Calculated properties

Task: estimate the DFT-r2SCAN result for a Zn atom (bonded to 4 O; to 5 O without the defect; 2.42 Å from the defect) at interstitial H (charge -1; as H on metal; nearest metals Zn at 1.6 Å, Zn at 2.2 Å, Zn at 2.4 Å, Zn at 2.8 Å and Ga at 2.8 Å) in amorphous gallium-zinc oxide (1:1 Ga:Zn) (remark: not checked against measurements; a learned potential made the glass; usually not the lowest form at this charge; includes a lasting rearrangement of the glass; without the cell's charged background, about 0.2 eV higher per unit of positive charge; with the core hole its sign may differ).
Answer: Zn 1s XPS binding energy shift (initial-state approximation) referenced to the mean of all Zn sites in the defect-free film -0.02 eV and change in the atom's initial-state Zn 1s binding energy on introducing the defect 0.10 eV

Q: What does DFT-r2SCAN give for a Zn atom (bonded to 5 O; 3.22 Å from the defect) at an O vacancy holding one H (charge +1; as H on metal; the missing O was bonded to 2 Ga and 1 Zn; nearest metals Ga at 1.8 Å, Zn at 2.2 Å, Ga at 2.9 Å, Zn at 3.1 Å and Zn at 3.2 Å) in amorphous In-Ga-Zn oxide (In:Ga:Zn = 1:1:2) (remark: not checked against measurements; a learned potential made the glass; includes a lasting rearrangement of the glass; without the cell's charged background, about 0.2 eV higher per unit of positive charge; with the core hole its sign may differ)?
A: The Zn 1s XPS binding energy shift (initial-state approximation) referenced to the mean of all Zn sites in the defect-free film is 0.00 eV and the change in the atom's initial-state Zn 1s binding energy on introducing the defect is 0.34 eV.

Q: What does DFT-r2SCAN give for a Zn atom (bonded to 4 O; 3.02 Å from the defect) at interstitial H (charge -1; as a hydroxyl; nearest metals Ga at 2.4 Å, Ga at 2.5 Å, Ga at 2.5 Å, Ga at 2.7 Å and Ga at 2.9 Å) in amorphous gallium-zinc oxide (5:1 Ga:Zn) (remark: not checked against measurements; a learned potential made the glass; metals trap two of the electrons; includes a lasting rearrangement of the glass; without the cell's charged background, about 0.2 eV higher per unit of positive charge; with the core hole its sign may differ)?
A: The Zn 1s XPS binding energy shift (initial-state approximation) referenced to the mean of all Zn sites in the defect-free film is 0.05 eV and the change in the atom's initial-state Zn 1s binding energy on introducing the defect is -0.10 eV.

Q: What does DFT-r2SCAN give for a Zn atom (bonded to 4 O; 3.35 Å from the defect) at an O vacancy holding one H (charge -1; as H on metal; the missing O was bonded to 1 In, 1 Ga and 2 Zn; nearest metals Zn at 1.3 Å, Ga at 1.9 Å, Zn at 1.9 Å, In at 2.6 Å and Ga at 3.2 Å) in a-InGaZnO₄ (cooling rate 3 K/ps) (remark: not checked against measurements; a learned potential made the glass; it may ionize in a larger cell; metals trap two of the electrons, and in HSE06 such forms are almost never as stable as charge +1; without the cell's charged background, about 0.2 eV higher per unit of positive charge; with the core hole its sign may differ)?
A: The Zn 1s XPS binding energy shift (initial-state approximation) referenced to the mean of all Zn sites in the defect-free film is 0.11 eV and the change in the atom's initial-state Zn 1s binding energy on introducing the defect is 0.06 eV.

Task: estimate the DFT-r2SCAN result for a Zn atom (with a share of the trapped electrons; neighbours O at 1.98, 2.01 and 2.16 Å; nearest metal Zn at 2.55 Å; 1.67 Å from the defect) at an O vacancy (charge 0; the missing O was bonded to 1 In, 1 Ga and 2 Zn; nearest metals Zn at 1.6 Å, Zn at 1.7 Å, In at 2.2 Å, Ga at 2.4 Å and Zn at 2.8 Å) in amorphous multicomponent oxide with In, Ga and Zn cations in a mole ratio of 1:3:6 (remark: not checked against measurements; a learned potential made the glass; with the core hole its sign may differ).
Answer: Zn 1s XPS binding energy shift (initial-state approximation) referenced to the mean of all Zn sites in the defect-free film 0.76 eV and change in the atom's initial-state Zn 1s binding energy on introducing the defect 0.60 eV

Q: What does DFT-r2SCAN give for a Zn atom (bonded to 4 O; 2.53 Å from the defect) at interstitial H (charge -1; as a hydroxyl; nearest metals Zn at 2.5 Å, Zn at 2.5 Å, Zn at 3.3 Å, Zn at 3.4 Å and Zn at 3.6 Å) in amorphous Ga-Zn oxide (Ga:Zn = 1:5) (remark: not checked against measurements; a learned potential made the glass; it may ionize in a larger cell; metals trap two of the electrons, and in HSE06 such forms are almost never as stable as charge +1; without the cell's charged background, about 0.2 eV higher per unit of positive charge; with the core hole its sign may differ)?
A: The Zn 1s XPS binding energy shift (initial-state approximation) referenced to the mean of all Zn sites in the defect-free film is -0.24 eV and the change in the atom's initial-state Zn 1s binding energy on introducing the defect is 0.21 eV.

Q: What does DFT-r2SCAN give for a Zn atom (bonded to 4 O; 3.69 Å from the defect) at interstitial H (charge -1; as a hydroxyl; nearest metals Zn at 2.4 Å, Zn at 2.4 Å, Zn at 2.6 Å, Zn at 2.8 Å and In at 2.9 Å) in amorphous indium-zinc oxide (1:5 In:Zn) (remark: not checked against measurements; a learned potential made the glass; it may ionize in a larger cell; metals trap two of the electrons, and in HSE06 such forms are almost never as stable as charge +1; without the cell's charged background, about 0.2 eV higher per unit of positive charge; with the core hole its sign may differ)?
A: The Zn 1s XPS binding energy shift (initial-state approximation) referenced to the mean of all Zn sites in the defect-free film is 0.34 eV and the change in the atom's initial-state Zn 1s binding energy on introducing the defect is -0.08 eV.

Q: What does DFT-r2SCAN give for a Zn atom (bonded to 4 O; 2.83 Å from the defect) at an O vacancy holding two H (charge +2; as one H on metal and a hydroxyl; the missing O was bonded to 2 In and 2 Zn; nearest metals In at 2.1 Å, In at 2.2 Å, Zn at 2.6 Å, Zn at 3.1 Å and Zn at 3.2 Å) in amorphous multicomponent oxide with In, Ga and Zn cations in a mole ratio of 2:1:3 (remark: not checked against measurements; a learned potential made the glass; without the cell's charged background, about 0.2 eV higher per unit of positive charge; with the core hole its sign may differ)?
A: The Zn 1s XPS binding energy shift (initial-state approximation) referenced to the mean of all Zn sites in the defect-free film is 0.38 eV and the change in the atom's initial-state Zn 1s binding energy on introducing the defect is 0.16 eV.

Task: estimate the DFT-r2SCAN result for a Zn atom (bonded to 4 O; 2.97 Å from the defect) at an O vacancy holding one H (charge -1; as H on metal; the missing O was bonded to 2 In and 2 Zn; nearest metals Zn at 2.1 Å, In at 2.2 Å, In at 2.3 Å, Zn at 2.8 Å and Zn at 3.0 Å) in amorphous indium-zinc oxide (1:3 In:Zn) (remark: not checked against measurements; a learned potential made the glass; it may ionize in a larger cell; metals trap two of the electrons, and in HSE06 such forms are almost never as stable as charge +1; without the cell's charged background, about 0.2 eV higher per unit of positive charge; with the core hole its sign may differ).
Answer: Zn 1s XPS binding energy shift (initial-state approximation) referenced to the mean of all Zn sites in the defect-free film 0.45 eV and change in the atom's initial-state Zn 1s binding energy on introducing the defect 0.10 eV

Task: estimate the DFT-r2SCAN result for a Zn atom (bonded to 4 O; 3.83 Å from the defect) at interstitial H (charge -1; as H on metal; nearest metals Zn at 1.7 Å, Ga at 1.7 Å, Ga at 2.8 Å, Ga at 3.0 Å and Ga at 3.4 Å) in amorphous gallium-zinc oxide (2:1 Ga:Zn) (remark: not checked against measurements; a learned potential made the glass; usually not the lowest form at this charge; without the cell's charged background, about 0.2 eV higher per unit of positive charge; with the core hole its sign may differ).
Answer: Zn 1s XPS binding energy shift (initial-state approximation) referenced to the mean of all Zn sites in the defect-free film 0.14 eV and change in the atom's initial-state Zn 1s binding energy on introducing the defect 0.06 eV

Task: estimate the DFT-r2SCAN result for a Zn atom (bonded to 4 O; 3.33 Å from the defect) at interstitial H (charge -1; as a hydroxyl; nearest metals Zn at 2.4 Å, Zn at 2.5 Å, In at 2.7 Å, In at 3.0 Å and Zn at 3.1 Å) in amorphous multicomponent oxide with In, Ga and Zn cations in a mole ratio of 5:1:3 (remark: not checked against measurements; a learned potential made the glass; it may ionize in a larger cell; metals trap two of the electrons, and in HSE06 such forms are almost never as stable as charge +1; without the cell's charged background, about 0.2 eV higher per unit of positive charge; with the core hole its sign may differ).
Answer: Zn 1s XPS binding energy shift (initial-state approximation) referenced to the mean of all Zn sites in the defect-free film -0.16 eV and change in the atom's initial-state Zn 1s binding energy on introducing the defect 0.09 eV

Task: estimate the DFT-r2SCAN result for a Zn atom (bonded to 4 O; 3.94 Å from the defect) at an O vacancy with one H 2.4 Å away (charge -1; as H on metal; the missing O was bonded to 2 In and 2 Zn; the metals nearest to the vacant site are In at 1.8 Å, Zn at 2.2 Å, In at 2.4 Å, Zn at 2.4 Å and Zn at 3.5 Å) in amorphous indium-zinc oxide (1:2 In:Zn) (remark: not checked against measurements; a learned potential made the glass; it may ionize in a larger cell; metals trap two of the electrons, and in HSE06 such forms are almost never as stable as charge +1; without the cell's charged background, about 0.2 eV higher per unit of positive charge; with the core hole its sign may differ).
Answer: Zn 1s XPS binding energy shift (initial-state approximation) referenced to the mean of all Zn sites in the defect-free film -0.23 eV and change in the atom's initial-state Zn 1s binding energy on introducing the defect 0.07 eV

Task: estimate the DFT-r2SCAN result for a Zn atom (with a share of the trapped electrons; neighbours O at 1.89, 2.04 and 2.07 Å; nearest metal In at 2.56 Å; 2.62 Å from the defect) at interstitial H (charge -1; as a hydroxyl; nearest metals Zn at 2.6 Å, Zn at 2.7 Å, In at 2.7 Å, Ga at 3.0 Å and Zn at 3.2 Å) in amorphous multicomponent oxide with In, Ga and Zn cations in a mole ratio of 2:1:2 (remark: not checked against measurements; a learned potential made the glass; it may ionize in a larger cell; metals trap two of the electrons, and in HSE06 such forms are almost never as stable as charge +1; includes a lasting rearrangement of the glass; without the cell's charged background, about 0.2 eV higher per unit of positive charge; with the core hole its sign may differ).
Answer: Zn 1s XPS binding energy shift (initial-state approximation) referenced to the mean of all Zn sites in the defect-free film 0.83 eV and change in the atom's initial-state Zn 1s binding energy on introducing the defect 0.81 eV

Q: What does DFT-r2SCAN give for a Zn atom (bonded to 4 O; 3.88 Å from the defect) at interstitial H (charge -1; as a hydroxyl; nearest metals In at 2.4 Å, In at 2.7 Å, In at 2.7 Å, In at 3.3 Å and In at 3.4 Å) in amorphous indium-zinc oxide (2:1 In:Zn) (remark: not checked against measurements; a learned potential made the glass; it may ionize in a larger cell; metals trap two of the electrons, and in HSE06 such forms are almost never as stable as charge +1; without the cell's charged background, about 0.2 eV higher per unit of positive charge; with the core hole its sign may differ)?
A: The Zn 1s XPS binding energy shift (initial-state approximation) referenced to the mean of all Zn sites in the defect-free film is 0.10 eV and the change in the atom's initial-state Zn 1s binding energy on introducing the defect is -0.20 eV.

Task: estimate the DFT-r2SCAN result for a Zn atom (neighbours O at 1.95, 1.98, 2.16 and 2.28 Å; H at 1.77 Å; nearest metal In at 3.10 Å; 1.77 Å from the defect) at interstitial H (charge -1; as H on metal; nearest metals Zn at 1.8 Å, In at 1.8 Å, In at 2.7 Å, Zn at 3.3 Å and Zn at 3.3 Å) in amorphous multicomponent oxide with In, Ga and Zn cations in a mole ratio of 3:2:1 (remark: not checked against measurements; a learned potential made the glass; usually not the lowest form at this charge; without the cell's charged background, about 0.2 eV higher per unit of positive charge; with the core hole its sign may differ).
Answer: Zn 1s XPS binding energy shift (initial-state approximation) referenced to the mean of all Zn sites in the defect-free film 0.08 eV and change in the atom's initial-state Zn 1s binding energy on introducing the defect -0.10 eV

Task: estimate the DFT-r2SCAN result for a Zn atom (bonded to 4 O; to 3 O without the defect; 3.65 Å from the defect) at an O vacancy (charge +2; the missing O was bonded to 3 In and 1 Zn; nearest metals In at 2.5 Å, In at 2.6 Å, Zn at 2.7 Å, In at 2.9 Å and In at 3.4 Å) in amorphous multicomponent oxide with In, Ga and Zn cations in a mole ratio of 3:1:1 (remark: not checked against measurements; a learned potential made the glass; without the cell's charged background, about 0.2 eV higher per unit of positive charge; with the core hole its sign may differ).
Answer: Zn 1s XPS binding energy shift (initial-state approximation) referenced to the mean of all Zn sites in the defect-free film 0.39 eV and change in the atom's initial-state Zn 1s binding energy on introducing the defect -0.56 eV

Q: What does DFT-r2SCAN give for a Zn atom (bonded to 3 O; to 4 O without the defect; 2.40 Å from the defect) at an O vacancy with one H 3.8 Å away (charge -1; as H on metal; the missing O was bonded to 2 Ga and 1 Zn; the metals nearest to the vacant site are Zn at 1.7 Å, Ga at 1.8 Å, Zn at 2.1 Å, Zn at 2.4 Å and Zn at 2.8 Å) in amorphous gallium-zinc oxide (1:2 Ga:Zn) (remark: not checked against measurements; a learned potential made the glass; metals trap two of the electrons, and in HSE06 such forms are almost never as stable as charge +1; without the cell's charged background, about 0.2 eV higher per unit of positive charge; with the core hole its sign may differ)?
A: The Zn 1s XPS binding energy shift (initial-state approximation) referenced to the mean of all Zn sites in the defect-free film is 1.10 eV and the change in the atom's initial-state Zn 1s binding energy on introducing the defect is 0.41 eV.

Task: estimate the DFT-r2SCAN result for a Zn atom (bonded to 4 O; 3.53 Å from the defect) at an O vacancy holding one H (charge +1; as H on metal; the missing O was bonded to 3 In and 1 Zn; nearest metals In at 2.2 Å, In at 2.3 Å, Zn at 2.7 Å, In at 2.7 Å and Zn at 3.6 Å) in amorphous In-Ga-Zn oxide (In:Ga:Zn = 10:1:1) (remark: not checked against measurements; a learned potential made the glass; without the cell's charged background, about 0.2 eV higher per unit of positive charge; with the core hole its sign may differ).
Answer: Zn 1s XPS binding energy shift (initial-state approximation) referenced to the mean of all Zn sites in the defect-free film 0.20 eV and change in the atom's initial-state Zn 1s binding energy on introducing the defect -0.13 eV

Task: estimate the DFT-r2SCAN result for a Zn atom (with a share of the trapped electrons; neighbours O at 2.04, 2.05 and 2.29 Å; nearest metal Ga at 2.54 Å; 1.56 Å from the defect) at an O vacancy with one H 2.5 Å away (charge -1; as H on metal; the missing O was bonded to 2 Ga and 1 Zn; the metals nearest to the vacant site are Ga at 1.4 Å, Zn at 1.6 Å, Ga at 2.9 Å, Ga at 3.4 Å and Zn at 3.4 Å) in amorphous multicomponent oxide with In, Ga and Zn cations in a mole ratio of 2:3:1 (remark: not checked against measurements; a learned potential made the glass; metals trap two of the electrons, and in HSE06 such forms are almost never as stable as charge +1; without the cell's charged background, about 0.2 eV higher per unit of positive charge; with the core hole its sign may differ).
Answer: Zn 1s XPS binding energy shift (initial-state approximation) referenced to the mean of all Zn sites in the defect-free film 0.54 eV and change in the atom's initial-state Zn 1s binding energy on introducing the defect 0.46 eV